Calculated properties

aqueous reaction of water with the GeO2 model cluster Ge(OH)3-OGe(OH)3 that breaks the Ge–O bond, 2 additional explicit water molecules, pure water, associative mechanism by PBE0-D3(BJ)/SMD//B3LYP-D4 (remark: this method missed its lab check; the change with temperature is unreliable) => log10 k (Eyring, per bond, k in s⁻¹, 80 °C, pure water) 3.0, log10 k (Eyring, per bond, k in s⁻¹, 160 °C, pure water) 2.8
atomic C adsorbate on Si-terminated t-WSi2(112) with 14.5 preadsorbed Si/nm², surface cell area 1.24 nm² by optB88-vdW//rev-vdW-DF2 (remark: the same calculation in rev-vdW-DF2 missed its lab check on clean surfaces; the search may have missed a lower arrangement of the layer) => formation energy with CH4(g) and H2(g) as reference states 0.78 eV
monoclinic HfO$_{2}$ [P2$_{1}$/c, No. 14], Tc-on-Hf substitution, charge +2, spin 1/2, about C1 symmetry, nucleus: Tc with 7 O at 1.82 to 2.27 Å, part of the defect and with the most spin by PBEsol on HSE06 geometries (remark: not checked against measurements) => ⁹⁹Tc nuclear quadrupole coupling constant (NQCC), eQV_zz/h 57.9 MHz
Zn2SnO4 (P4122) doped with 1.5×10^21 cm^-3 Zr on Zn sites (6.25% substitution), neutral dopants periodically arranged on sites of symmetry 2 with 6-fold oxygen coordination, undoped lattice constants from r2SCAN, SOC omitted by r²SCAN (remark: not checked against measurements; another form is close in energy, and other methods may prefer it) => Fermi level relative to the conduction band minimum 1.814 eV
Ba,Ta-codoped polar orthorhombic HfO2 (Pca2₁) with 3.12% Ba and 6.25% Ta on the cation sites, σ = 0, Hf29Ta2BaO64 SQS (one configuration), homogeneous P reversal through P4_2/nmc by r²SCAN+rVV10 (remark: not checked against measurements) => polarization switching barrier 70.8 meV per formula unit, ΔE between final and initial polarization states, E_final − E_initial, with dopants kept on their original sites -7.4 meV per formula unit, half the switched polarization along c 54.0 μC/cm2
B on Si's site with added H near the interface of SiO2 on Si(001) (model 2), 8.0 Å into the Si from interface 1 by HSE (remark: one site in one model) => total spin magnetization in charge state -1 1 Bohr magnetons, largest local magnetic moment by Hirshfeld analysis, on Si, charge state -1 0.24 Bohr magnetons
amorphous In-Ga-Zn-O (In:Ga:Zn = 10:1:1), O atom (bonded to 4 In; 3.47 Å from the defect) at interstitial H (charge +1; as a hydroxyl; nearest metals In at 2.4 Å, In at 2.6 Å, In at 2.7 Å, In at 2.8 Å and In at 3.1 Å) by r²SCAN (remark: not checked against measurements; a learned potential made the glass; without the cell's charged background, about 0.2 eV higher per unit of positive charge; with the core hole its sign may differ) => initial-state oxygen 1s core-electron binding energy minus its mean value in the film without defects 0.08 eV, initial-state ΔBE(O 1s) vs. the same atom without the defect -0.02 eV
antimonselite (Sb2Se3), Ti_Sb, 4c site, 5-fold coordinated by selenium, average site–Se distance 2.84 Å by G0W0 from r²SCAN + r²SCAN+rVV10 relaxation energies (remark: a lower state may be missing; less sure for a partly filled d or f shell; not converged with the cell's size; not checked against measurements) => (1+/0) defect level above the top of the valence band 1.23 eV
ordered AlSb0.75As0.25 [No. 215], Cl_As, atomically ordered alloy by HSE (remark: spin-orbit coupling matters here, and is left out) => (2+/0) defect level above the top of the valence band 0.85 eV, (2+/0) defect level below the bottom of the conduction band 0.58 eV
Ge(111) covered by 1 ML H (one per top Ge atom), etch step (*Ge)3GeCl + HF(g) → (*Ge)2GeClF + *GeH (HF breaking the Ge-Ge back bond), 1.25 nm² surface cell by r²SCAN+rVV10 => ΔE_ZPE for the barrier measured from the adsorbed state -0.14 eV, zero-point vibrational energy correction to the TS energy, with separated reactants as the zero of energy -0.08 eV, change in zero-point energy on adsorption, before reaction 0.06 eV, zero-point vibrational energy correction to the reaction energy, separated reactants to product 0.01 eV
ZnO(0001) (wurtzite, hydroxylated, 5.6 bridging OH/nm²), surface Zn atom (bonded to 4 O; 1.3 Å below the adsorbate-free surface's top heavy atom; one of 2 alike) beside the adsorbed product of the step O-H* + InCp → O-In* + CpH, surface concentration Γ = 0.92 nm⁻² by r²SCAN ΔSCF on r²SCAN+rVV10 geometries (remark: its lab check passed, but had no case like this; the slab has an unscreened polarization field; the slab's own field lowers the top's lines by roughly 0.2 eV against the substrate's; the product may have lower forms) => Zn 2p3/2 core-level shift with respect to the substrate line 0.36 eV, Zn 2p3/2 core-level shift excluding final-state screening, relative to the same line of the substrate 0.31 eV
InGaZnO4 with an amorphous structure, O atom (bonded to 2 In and 1 Ga; 3.84 Å from the defect) at interstitial H (charge +1; as a hydroxyl; nearest metals Ga at 2.6 Å, In at 2.7 Å, In at 2.7 Å, Ga at 3.0 Å and Zn at 3.4 Å) by HSE06 on r²SCAN geometries (remark: such values missed their lab check; a learned potential made the glass; includes a lasting rearrangement of the glass) => C_Q (e²qQ/h) of ¹⁷O 5.44 MHz
the gas-phase ligand exchange MoH3Cl + SiH4 → MoH4 + SiH3Cl by ωB97X-D3(BJ) => ΔS_rxn at 298 K and 1 bar -2.6 J/(mol K), ΔZPVE from reactants to products -0.9 kJ/mol
Si30B8O72 model of borosilicate glass with four B for every 15 Si, one H2O molecule by transition-state theory on r²SCAN+rVV10 (remark: not checked against measurements; the glass is a bond-switching model; uncertain by an order of magnitude or more; a real film may be far more permeable; in some cells what the saddle joins is unconfirmed, or the barrier is only a lower bound for its path, or a lower path may be missing) => log10 permeability in mol/(m s Pa) at 200 °C (dilute-gas limit, median of 5 cells) -18.4, log10 permeability in mol/(m s Pa) at 400 °C (dilute-gas limit, median of 5 cells) -17.7, log10 permeability in mol/(m s Pa) at 900 °C (dilute-gas limit, median of 5 cells) -16.8
outward diffusion of B at the Mo(100) surface, 1.3 B atoms/nm², from its most stable site 2.15 to 4.3 Å deep to that up to 2.15 Å deep by rev-vdW-DF2 (remark: not checked against measurements; not the effective barrier, as the route passes a lower minimum that would trap the atom) => transition-state energy relative to the initial state, excluding zero-point energy 1.33 eV
tetragonal rutile O2Sn, Ga_Sn-Ga_Sn associate, spin-1/2 center with charge -1, near-Cs symmetry by DD-PBE0 on HSE06 geometries => spin population summed over all Ga atoms -0.01 electrons, spin population summed over all O atoms 1.02 electrons, spin population summed over all Sn atoms -0.01 electrons